Simulation summary

When Al3P2Sb (I-4m2, #119) is calculated with PBEsol, the maximum zone-centre phonon frequency ω_max of the modelled cell is 410.7 1/cm.